Simulation summary

We ran DFT (r2SCAN) on Co2NbY2 [Immm] and found that its 4d-projected electron count per Y site in the occupied bands is 2.1, its mean energy of the filled yttrium 4d states measured from the Fermi level is -1.90 eV, its 4d-projected electron count per Nb site in the occupied bands is 4.5, its mean energy of the filled niobium 4d states measured from the Fermi level is -1.90 eV, its 3d-projected electron count per Co site in the occupied bands is 7.9 and its mean energy of the filled cobalt 3d states measured from the Fermi level is -2.04 eV. We ran DFT (r2SCAN) on Sn3Zr2Sc4N3 [C2/c] and found that its 5p-projected electron count per Sn site in the occupied bands is 2.9, its mean energy of the filled tin 5p states measured from the Fermi level is -3.08 eV, its 2p-projected electron count per N site in the occupied bands is 4.1 and its mean energy of the filled nitrogen 2p states measured from the Fermi level is -4.74 eV. We ran DFT (r2SCAN) on InTi2N [R-3m] and found that its 2p-projected electron count per N site in the occupied bands is 4.1 and its mean energy of the filled nitrogen 2p states measured from the Fermi level is -5.66 eV. When C12H12F6N4Si [P-1] is calculated with r²SCAN+rVV10, the 1s-projected electron count per H site in the occupied bands is 0.6, the mean energy of the filled hydrogen 1s states measured from the valence band edge is -6.53 eV, the 2p-projected electron count per F site in the occupied bands is 5.7 and the mean energy of the filled fluorine 2p states measured from the valence band edge is -3.27 eV. We ran DFT (r2SCAN) on Al2Au4MgY [R-3m] and found that its 4d-projected electron count per Y site in the occupied bands is 2.2, its mean energy of the filled yttrium 4d states measured from the Fermi level is -2.60 eV, its 5d-projected electron count per Au site in the occupied bands is 9.7, its mean energy of the filled gold 5d states measured from the Fermi level is -5.36 eV, its 3p-projected electron count per Al site in the occupied bands is 2.7 and its mean energy of the filled aluminum 3p states measured from the Fermi level is -3.75 eV. When elpasolite FeKCs2F6 is calculated with r²SCAN+U, the 5p-projected electron count per Cs site in the occupied bands is 6.0, the mean energy of the filled cesium 5p states measured from the valence band edge is -5.28 eV, the 3p-projected electron count per K site in the occupied bands is 6.0, the mean energy of the filled potassium 3p states measured from the valence band edge is -10.26 eV, the 3d-projected electron count per Fe site in the occupied bands is 5.5 and the mean energy of the filled iron 3d states measured from the valence band edge is -4.92 eV. We ran r²SCAN+U on NiTb2BaO5 [Immm] and found that its 2p-projected electron count per O site in the occupied bands is 5.1 and its mean energy of the filled oxygen 2p states measured from the valence band edge is -2.44 eV. When NiRh4Ga5 [P4/mmm] is calculated with DFT (r2SCAN), the 4p-projected electron count per Ga site in the occupied bands is 2.1 and the mean energy of the filled gallium 4p states measured from the Fermi level is -4.94 eV. We ran DFT (r2SCAN) on Ti5Rh6Sn [Immm] and found that its 5p-projected electron count per Sn site in the occupied bands is 2.9 and its mean energy of the filled tin 5p states measured from the Fermi level is -4.21 eV. When ZnCrSnF6 [Cc] is calculated with r²SCAN+U, the 3d-projected electron count per Zn site in the occupied bands is 9.9, the mean energy of the filled zinc 3d states measured from the valence band edge is -6.02 eV, the 3d-projected electron count per Cr site in the occupied bands is 4.3, the mean energy of the filled chromium 3d states measured from the valence band edge is -1.20 eV, the 5s-projected electron count per Sn site in the occupied bands is 1.8 and the mean energy of the filled tin 5s states measured from the valence band edge is -4.39 eV. We ran DFT (r2SCAN) on Ba5Ta2O11 [C2/c] and found that its 5p-projected electron count per Ba site in the occupied bands is 5.9, its mean energy of the filled barium 5p states measured from the valence band edge is -11.38 eV, its 5d-projected electron count per Ta site in the occupied bands is 2.4, its mean energy of the filled tantalum 5d states measured from the valence band edge is -3.89 eV, its 2p-projected electron count per O site in the occupied bands is 5.0 and its mean energy of the filled oxygen 2p states measured from the valence band edge is -2.55 eV. When K2Hg3Ge2Se8 [Aea2] is calculated with r²SCAN+rVV10, the 3p-projected electron count per K site in the occupied bands is 6.0, the mean energy of the filled potassium 3p states measured from the valence band edge is -13.38 eV, the 5d-projected electron count per Hg site in the occupied bands is 9.9, the mean energy of the filled mercury 5d states measured from the valence band edge is -6.75 eV, the 4s-projected electron count per Ge site in the occupied bands is 1.3 and the mean energy of the filled germanium 4s states measured from the valence band edge is -9.82 eV.